First-principles data

We ran HISS on an interstitial N atom (N(i)) in hafnium zirconate (space group Pc) (net spin 0 μB at charge +5 and 1 μB at charge +4, in a metastable form at charge +4) (remark: one charge is never the lowest (negative U); an unsure charge correction; a lower structure may be missing; the host also self-traps holes; such values missed their lab check) and found that its E_abs for hole photoemission to the valence band from q = +5 (vertical) is 5.88 eV. When an In vacancy adjacent to a substitutional F impurity at the O site (V(In)–F(O)) in c-indium sesquioxide (on the In site with 6 O neighbours at a mean 2.19 Å, net spin 1 μB at charge +1 and 0 μB at charge 0) is calculated with HISS (remark: one charge is never the lowest (negative U); such values missed their lab check), the vertical defect-to-conduction-band transition energy, initial charge 0 is 2.78 eV. When an O vacancy adjacent to a substitutional C impurity at the Al site (V(O)–C(Al)) in α-aluminium oxide (net spin 1 μB at charge 0 and 2 μB at charge -1) is calculated with r2SCAN (remark: it has rearranged away from the named sites; one charge is never the lowest (negative U); the same atoms are lower as another defect; a lower electronic state was found; such energies were too low in their lab check), the vertical defect-to-conduction-band transition energy, initial charge -1 is 5.47 eV and the vertical photoluminescence energy for hole capture at charge -1 is 1.68 eV. When Sn on Y's site in cubic Y2O3 (space group Ia-3) (on the Y site with 6 O neighbours at a mean 2.28 Å, net spin 0 μB at charge +1 and 1 μB at charge 0) is calculated with HISS (remark: one charge is never the lowest (negative U); such values missed their lab check), the vertical defect-to-conduction-band transition energy, initial charge 0 is 2.83 eV. When an O vacancy adjacent to a substitutional W impurity at the Hf site (V(O)–W(Hf)) in monoclinic hafnium dioxide (space group P21/c) (on the O site with 3 Hf neighbours at a mean 2.08 Å, net spin 3 μB at charge -1 and 2 μB at charge -2) is calculated with HSE06 (remark: the spin is unsure; such energies were too low in their lab check), the vertical defect-to-conduction-band transition energy, initial charge -2 is 1.82 eV.